Simulation summary

According to DFT-r2SCAN, trigonal SrMoTeO6 [P312, no. 149] has a mean atomic volume of 14.8 Å³ per atom.